{"compound": "In2Se5S", "space_group": "No. 1", "system": "+2% axial strain in the [001] direction", "method": "rVV10", "lowest zone-center optical phonon frequency (negative if imaginary) [1/cm]": 34.61}
{"compound": "CuGePSe", "space_group": "No. 160", "method": "DFT (PBEsol)", "DOS near EF (about ±0.2 eV) [states/eV per atom]": 0.180, "mean Fermi velocity ⟨vF⟩ [10⁵ m/s]": 4.160}